DFT results

| Formula | Space group | System | Functional | Average nearest-neighbor outward relaxation at the defect site [Å] | Maximum atomic displacement in the host lattice [Å] |
|---|---|---|---|---|---|
| rhombohedral aluminum tin sulfide (AlSnS2) | R-3m | neutral aluminum monovacancy (V_Al), 28-site supercell | DFT-r2SCAN | 0.034 | 1.811 |
| tetragonal scandium zirconium antimonide (Sc3ZrSb2) | P-4m2 | neutral antimony antisite on the scandium site (Sb_Sc) (5-fold site), 24-site supercell | DFT-r2SCAN | 0.094 | 0.108 |
| LaMn7O12 | Im-3 | neutral Mn vacancy (4-fold site), 40-atom cell | DFT-r2SCAN | 0.218 | 0.220 |
| tetragonal Hf-Co-Al compound HfCoAl5 | P4/mmm | neutral hafnium monovacancy (V_Hf), 28-site supercell | DFT-r2SCAN | -0.049 | 0.055 |